DFT results

transition-state theory on rev-vdW-DF2//r2SCAN+rVV10 predicts that the reaction Ru(tmm)(CO)3 → Ru(tmm)(CO)3* (between the inhibitors; Ru(tmm)(CO)3 = tricarbonyl(trimethylenemethane)ruthenium) at a full inhibitor layer of (dimethylamino)dimethyl(octyl)silane (bound by SiMe2(nOct)(NMe2) → SiC12H28N* + ½ H2; 1.9 per nm²), less one molecule per cell, on clean ruthenium (0001) surface (1.57 nm² supercell, gas pressure 10 Pa) (remark: not checked against measurements; from a constrained structure, not a true saddle; the reference layer relaxed to a lower form; the top may be a constrained point on the way into the layer; with estimated vibrations) has a log10 k$_{fwd}$ (k$_{fwd}$ in s⁻¹, adsorbed reactant) at 250 °C of 11.7.

transition-state theory on rev-vdW-DF2//r2SCAN+rVV10 predicts that the reaction [C6H5N]H* + Mo(NMe2)4 → [C6H5N]Mo(NMe2)3* + HNMe2 (Mo(NMe2)4 = tetrakis(dimethylamido)molybdenum) at a full inhibitor layer of aniline (bound by aniline → C6H6N* + ½ H2; 2.7 per nm²), less one molecule per cell, on clean tungsten (110) surface (1.48 nm² supercell, gas pressure 10 Pa) (remark: not checked against measurements; its electronic state is in doubt; with estimated vibrations) has a log10 k$_{fwd}$ (k$_{fwd}$ in s⁻¹, adsorbed reactant) at 250 °C of -0.9.

rev-vdW-DF2//r2SCAN+rVV10 predicts that the reaction Hf(NMe2)4 → HfC8H24N4(H)* (in which the surface's O-H bond parts, with what it took from the surface in brackets; Hf(NMe2)4 = tetrakis(dimethylamido)hafnium) at a full inhibitor layer of benzotriazole (bound by benzotriazole + OH* → C6H4N3* + H2O; 4.2 per nm²) on amorphous HfO$_{2}$ with 6.7 OH/nm² (surface cell area 1.19 nm²) (remark: not checked against measurements; one patch of a glass that a learned potential made; the inhibitors move aside, over an unknown barrier) has a transition-state energy relative to the separated reactants of 1.76 eV and a ΔE‡ (from the adsorbed state) of 2.49 eV.

transition-state theory on rev-vdW-DF2//r2SCAN+rVV10 gives the reaction RuCpEt(CO)2 → Ru(C5H5)Et(CO)* + CO (RuCpEt(CO)2 = dicarbonyl(cyclopentadienyl)(ethyl)ruthenium) at a full inhibitor layer of acetic acid (bound by AcOH + OH* → C2H3O2* + H2O; 3.4 per nm²) on amorphous SiO$_{2}$ with 4.1 OH/nm² (1.45 nm² supercell, gas pressure 10 Pa) (remark: not checked against measurements; one patch of a glass that a learned potential made; the separated products may be too high; the slab has a lower form; with estimated vibrations) an Arrhenius activation energy for desorption of the gaseous product at 250 °C of 0.18 eV and a decadic logarithm of the rate constant for release of the gaseous product from the surface in s⁻¹ at 250 °C of 12.6.

transition-state theory on optB88-vdW//r2SCAN+rVV10 gives TiI4 adsorbed on a full inhibitor layer of butanethiol (bound by BuSH → C4H9S* + ½ H2; 6.1 per nm²) on clean copper (111) surface (1.48 nm² supercell, gas pressure 10 Pa) (remark: not checked against measurements; with estimated vibrations) a log10 θ$_{eq}$ of the intact molecule at 400 °C, neglecting reactions of -8.9.

optB88-vdW//r2SCAN+rVV10 gives the reaction [C6H6N]* + SiH3(NSi2H6) → NSi2H6* + [C6H6N]SiH3 at a full inhibitor layer of aniline (bound by aniline → C6H6N* + ½ H2; 4.5 per nm²) on bare TiN(100) (1.78 nm² cell) (remark: not checked against measurements; other bonds change too) a reaction energy before product desorption, relative to the separated reactants of 2.08 eV and a reaction energy from the separated reactants to the separated products of 0.93 eV.

transition-state theory on rev-vdW-DF2//r2SCAN+rVV10 gives AlCl3 adsorbed on a full inhibitor layer of butanethiol (bound by BuSH → C4H9S* + ½ H2; 5.9 per nm²) on clean molybdenum (110) surface (surface cell area 1.54 nm²) (remark: not checked against measurements; with estimated vibrations) a log10 of the first-order rate constant for molecular desorption in s⁻¹ at 150 °C of 12.4.

transition-state theory on HSE06-D3(BJ)//r2SCAN+rVV10 predicts that the reaction O-H* + Ru(tmm)(CO)3 → O-Ru(CO)3(tmm·H)* (Ru(tmm)(CO)3 = tricarbonyl(trimethylenemethane)ruthenium) on Si(100)-(2×1), with one OH and one H on each dimer, and every OH on the same side of the row (1.18 nm² cell, gas at 10 Pa) (remark: r2SCAN+rVV10 missed its lab check on sticking probabilities; the product can fall back, so it assumes a further step that takes 1 s) has a log₁₀ of the net reaction rate per surface site (s⁻¹) at 150 °C, side reactions ignored of -8.5, a log₁₀ of the net reaction rate per surface site (s⁻¹) at 250 °C, side reactions ignored of -9.5, a log₁₀ of the net reaction rate per surface site (s⁻¹) at 350 °C, side reactions ignored of -10.2 and a log₁₀ of the net reaction rate per surface site (s⁻¹) at 450 °C, side reactions ignored of -10.7.

HSE06-D3(BJ)//r2SCAN+rVV10 predicts that the reaction Ru(dmbd)(CO)3 → Ru(dmbd)(CO)2* + CO (Ru(dmbd)(CO)3 = tricarbonyl(2,3-dimethylbutadiene)ruthenium) on La$_{2}$O$_{3}$(0001) (hexagonal, hydroxylated, 10.0 OH/nm²) (surface cell area 1.20 nm²) (remark: r2SCAN+rVV10 missed its lab check on barriers; a lower path may exist; the slab has a lower form; the surface has many forms, and lower ones may exist) has a ΔE‡ (from the adsorbed state) of 1.56 eV and a transition-state energy relative to the separated reactants of 0.54 eV.